ordered WS0.5Se1.5 [Pmn21] / PBE+D3(BJ) / calculated Eg^dir 1.139 eV
CrNbS4 [Cm] / PBE / mean density of states in a window of roughly ±0.2 eV centred on EF 0.428 states/eV per atom / spin polarisation near the Fermi level -48.40 % / highest spin moment of any atom 0.683 Bohr magnetons